crystal, symmetry, case, method, remark, result
adsorbate-free MgO(100), -, "reaction Mg(dmae)2* + 2 H* (on O) → Mg vacancy holding 2 H + Mg(dmae)2(g) (dmae = 2-dimethylaminoethoxide) at a top Mg atom (originally bonded to 5 O), surface area of 1.41 nm² per cell", RPBE//r2SCAN+rVV10, not checked against measurements; a state may be metastable; crowded by its periodic images, desorption energy of the etch product 0.81 eV
the aqueous cleavage of the Hf-O bond of Hf(OH)3-OHf(OH)3 (a cluster model of HfO2) by OH⁻, -, "4 further explicit waters, etchant at 1 mol/L, hydrolysis", LC-ωPBE-D3(BJ)/SMD//B3LYP-D4, "this method missed its lab check; the change with temperature is unreliable; the metal has fewer neighbors than in many solids, so may react far more easily than its film; the metal may hold too few waters; ωB97M-V's barriers on metals are below measured ones; forms with a further bridge, which can be much lower, were left out", "log10 of the Eyring rate per bond in s⁻¹ (80 °C, 1 mol/L of etchant) 4.1"
amorphous Ga-Zn oxide (Ga:Zn = 1:1), -, "O atom (bonded to 2 Ga and 1 Zn; 3.08 Å from the defect) at interstitial H (charge -1; as H on metal; nearest metals Zn at 1.7 Å, Zn at 1.7 Å, Zn at 3.2 Å, Ga at 3.3 Å and Ga at 3.3 Å)", DFT (r2SCAN), "not checked against measurements; a learned potential made the glass; usually not the lowest form at this charge; without the cell's charged background, about 0.2 eV higher per unit of positive charge; with the core hole its sign may differ", initial-state O 1s binding-energy shift (relative to its element's mean in the defect-free film) -0.37 eV; initial-state O 1s binding-energy shift (relative to the same atom without the defect) 0.16 eV
"CoSi2(111)/bcc Ta(110) coincidence interface with Si-terminated CoSi2, As on a Si site", -, "1 solute per 1.22 nm², 5:8 surface unit cell match, twist angle 24.7°, Ta strain 0.5% and -1.5%", RPBE, "the same calculation in r2SCAN missed its lab check; an idealized interface, with no sites tried inside the Ta; the conductor would break within itself first", Rice-Wang change in the work of separation per solute atom (negative if embrittling) (solute on the Ta fracture surface) -1.40 eV
cubic carbon, "Fd-3m, #227", "substitutional As complexed with substitutional Be, lowest-energy configuration for each charge state", DD-r2SCAN, -, "lowest principal value of the elastic dipole (positive if it expands the crystal) (charge +1, Fermi level at the valence band top) 5.9 eV; middle principal value of the elastic dipole (positive if it expands the crystal) (charge +1, Fermi level at the valence band top) 44.9 eV; highest principal value of the elastic dipole (positive if it expands the crystal) (charge +1, Fermi level at the valence band top) 44.9 eV"
bixbyite indium sesquioxide, "Ia-3, #206", "Mg-for-In substitution complexed with a Sn-for-In substitution, defect charge +1, S = 1/2, In positions (6 × O, d_avg = 2.18 Å) and (6 × O, d_avg = 2.19 Å), ~C1 point symmetry", r2SCAN on HSE06 geometries, -, net spin on all the In atoms -0.02 electrons; net spin on all the Mg atoms -0.01 electrons; net spin on all the O atoms 1.03 electrons; net spin on all the Sn atoms 0.00 electrons
isolated Cr adatom at the A step of stepped Pd(111) (square microfacet), -, -, transition-state theory on PBEsol, "the same calculation in r2SCAN+rVV10 missed its lab check on barriers; the prefactor is assumed, and may be tenfold off; only a scale, as the barrier is under 3 kT", rate per path of descending the step by exchange (400 °C) 1.5e+11 s⁻¹
luzonite-type Ga3AlAs4, -, "Ni-for-Al substitution, alloy with ordered site occupancies", r2SCAN with HSE06 band edges, such peaks were too low in GaN; this method missed its lab check on levels, emission peak if radiative (electron capture at charge 0) 0.92 eV
InGaZnO4 in the amorphous state, -, "In atom (bonded to 5 O and 1 H; to 6 O without the defect; 1.90 Å from the defect) at interstitial H (charge -1; as H on metal; nearest metals Zn at 1.6 Å, In at 1.9 Å, Zn at 2.5 Å, Ga at 3.5 Å and Ga at 3.5 Å)", HSE06 on r2SCAN geometries, "such values missed their lab check, which had only other elements; a learned potential made the glass; usually not the lowest form at this charge", quadrupole coupling C_Q of ¹¹⁵In 56 MHz
reaction in which H2SO5 oxidizes the Si-Si bond of the silicon model cluster Si(SiH3)(OH)2-SiH3 in water, -, "one-step oxidation mechanism, with 3 additional explicit waters, etchant as a preformed complex at 1 M", LC-ωPBE-D3(BJ)/SMD//B3LYP-D4, this method missed its lab check; the change with temperature is unreliable, "log10 of the Eyring rate per bond in s⁻¹ (80 °C, 1 mol/L of preassociated etchant) -3.9; log10 of the Eyring rate per bond in s⁻¹ (130 °C, 1 mol/L of preassociated etchant) -3.0"
Co substituting for Ti at the coincidence interface of C54 TiSi2(001) with Ti-terminated TiN(111), -, "1 solute atom/1.38 nm², supercell matching 7:19 surface cells, rotation θ = 4.2°, ε(TiN) = -3.1%, -3.6%, with a < b < c", DFT-PBEsol, "the same calculation in r2SCAN missed its lab check; an idealized interface, with no sites tried inside the TiN; the host has moments that may be an artifact; the interface was relaxed in a higher electronic state; the fracture surfaces are metastable; the conductor would break within itself first", Rice-Wang change in the work of separation per solute atom (negative if embrittling) (solute on the TiN fracture surface) 2.08 eV
Ta/N co-doped SrZrO3 perovskite (1 Ta replacing Zr and 1 N replacing O per 8 f.u.), -, "stress-free P1 cell, most stable ordering found, pseudocubic frame with a ≤ b ≤ c, single-domain state at 0 K, strain held fixed", DFT-PBEsol, "not checked against measurements; the cell is polar, so this may be a frozen ferroelectric's response", "permittivity between fields of ±1 MV/cm (along a) 43.3; polarization induced by 1 MV/cm (along a, in the stiffer sense) 3.72 μC/cm²; energy density stored at 1 MV/cm (along a, in the stiffer sense) 1.85 J/cm³; polarization induced by 1 MV/cm (along a, in the softer sense) 3.77 μC/cm²; energy density stored at 1 MV/cm (along a, in the softer sense) 1.88 J/cm³"